{"compound": "Cd0.0625Zn0.9375Te–InAs heterointerface (substrate: InAs(110))", "method": "HSE06 + SOC", "hole barrier from the first layer into the second [eV]": -0.101, "calculated first layer's gap [eV]": 1.920, "calculated second layer's gap [eV]": 0.300}
{"compound": "Mn3Ga(001) (I4/mmm) grown on KNiF3(100) (Pm-3m)", "method": "r²SCAN+rVV10", "shortest distance across [Å]": 2.14, "interface dipole [eV]": 0.19}
{"compound": "YB2(11-20) (P6/mmm)/Cu2CdGeSe4(001) (I-42m) interface", "method": "r²SCAN+rVV10 with HSE06 band edges", "remark": "this method failed a lab check: a barrier's change between two metals on one substrate", "electron barrier [eV]": 0.10, "hole barrier [eV]": 0.73}
{"compound": "NbRh3(100) (Pm-3m) grown on RuS2(100) (Pa-3)", "method": "r²SCAN+rVV10", "shortest distance across [Å]": 2.22, "interface dipole [eV]": 0.26}
{"compound": "InGaSb2(001) (P-4m2) [zincblende (100)] grown on Lu2SiO5(10-1) (C2/c)", "method": "r²SCAN+rVV10", "work of separation [J/m²]": 0.64, "shortest distance across [Å]": 2.26, "interface dipole [eV]": 0.15}
{"compound": "ZrSiO4(101) covered by Rh(111)", "method": "r²SCAN+rVV10 with HSE06 band edges", "electron barrier [eV]": 3.50}
{"compound": "Fe3Al2Si4(010) (Cmcm) grown on Ta2Se3(10-1) (P21/m)", "method": "r²SCAN+rVV10", "work of separation [J/m²]": 1.27, "shortest distance across [Å]": 2.42, "contact potential [eV]": -0.85}
{"compound": "MoSSe/PtSeS vdW heterojunction", "method": "HSE06 with r²SCAN's spin-orbit shift", "calculated lower sheet's gap [eV]": 2.111, "calculated upper sheet's gap [eV]": 1.938}
{"compound": "Ia-3 Ho2O3(100) on P21/m TiS3(001)", "method": "r²SCAN+rVV10 with HSE06 band edges", "remark": "4f levels left out", "valence offset (film less substrate) [eV]": -0.29, "conduction offset (film less substrate) [eV]": 4.16}
{"compound": "YF3(001) covered by Rh(111)", "method": "r²SCAN+rVV10", "remark": "this method failed a lab check: a work of adhesion's change between two substrates", "work of separation [J/m²]": 0.79, "work of adhesion (at most twice the metal's surface energy) [J/m²]": 0.79, "contact angle [degrees]": 135}
{"compound": "I4/mcm W2B(211) on P21/c NdS2(100)", "method": "r²SCAN+rVV10", "remark": "this method failed a lab check: work of separation", "work of separation [J/m²]": 1.97}
{"compound": "film of PtS(101) (P42/mmc) on AlAs(100) (F-43m)", "method": "r²SCAN+rVV10 with HSE06 band edges", "valence offset (film less substrate) [eV]": 0.33, "conduction offset (film less substrate) [eV]": -0.09}
{"compound": "SiGe(110) contacted by MoP", "method": "r²SCAN with HSE06 band edges", "remark": "this method failed its lab check", "electron barrier [eV]": 0.43, "hole barrier [eV]": 0.60}
{"compound": "ZrRu(100) (Pm-3m) grown on Ga2O3(01-12) (R-3c)", "method": "r²SCAN+rVV10", "shortest distance across [Å]": 2.13, "interface dipole [eV]": -0.08}
{"compound": "amorphous ZrO2 with a crystalline Mo3TiN4 overlayer, with 4.5 O/nm² at the interface", "method": "DFT-r2SCAN", "remark": "a learned potential made the glass", "work function of the parted electrode [eV]": 5.917}
{"compound": "amorphous ZrO2 with a Sb3Sr overlayer", "method": "r²SCAN with HSE06 band edges", "remark": "a learned potential made the glass; doubtful", "hole barrier [eV]": 4.083}